compound & symmetry & theory & result \\
\hline
NaIrIn$_5$ & P4/mmm & r2SCAN & mean Bader basin volume V$_{Bader}$ of Na 8.8 Å³; mean Bader basin volume V$_{Bader}$ of Ir 25.5 Å³; mean Bader basin volume V$_{Bader}$ of In 25.3 Å³ \\
Ti$_6$CP$_2$ & P-62m & r2SCAN & formation energy -1.0 eV per atom \\
AgMnP$_2$Se$_6$ & C2 & r2SCAN+rVV10 & d ln M/d ln V 0.27; B 25.6 GPa \\
SrTi2Sb2O & P4/mmm & r2SCAN & principal component of the electric field gradient at the strontium site 0.13 ×10²¹ V/m²; quadrupole asymmetry parameter for strontium 0.76; absolute value of eQV_zz/h at the strontium nucleus 0.928 MHz; Sr NQR frequency ν$_{NQR}$ (highest line) 0.147 MHz; principal component of the electric field gradient at the titanium site 6.85 ×10²¹ V/m²; quadrupole asymmetry parameter for titanium 0.06 \\